Ho6Ni2Ga [Immm]; r2SCAN; compression modulus: 64 GPa
Au1 La4 [I4/m]; r2SCAN; compression modulus: 28 GPa